Simulation summary

| Formula | Space group | Theory | Result |
|---|---|---|---|
| Na3AgBr3I | Cm | DFT-r2SCAN | mass per unit volume 3.171 g/cm3; average nearest-neighbor distance 2.777 angstrom; a-axis lattice constant 9.464 angstrom; lattice constant b 9.370 angstrom; lattice parameter c 7.887 angstrom; cell angle beta (conventional cell) 125.5 degrees |
| Au2InSn | R3m | DFT-r2SCAN | mass per unit volume 11.29 g/cm3; average nearest-neighbor distance 2.833 angstrom; a-axis lattice constant 4.052 angstrom; lattice parameter c 19.47 angstrom; average of the 7 shortest interatomic distances from the In site 2.918 angstrom |